First-principles data

Q: What does r2SCAN give for IrPt<sub>2</sub> (#194)?
A: The spectral width of the hyperbolic region is 0.00 eV, the chroma is 4, the perceptual lightness L* is 90, the a* (CIE 1976 L*a*b*) is 1, the yellowness (b*) is 4 and the smallest principal plasma frequency ħω_p is 6.76 eV.